Simulation summary

Task: estimate the rev-vdW-DF2 result for CuAu-ordered Ga2PAs in P-4m2.
Answer: computed direct band gap 0.659 eV
Experiment gives GaP0.5As0.5 (alloy, F-43m) a smallest direct gap of 2.04 eV (polycrystal, 1e+17 carriers per cm³, 300 K, electroreflectance).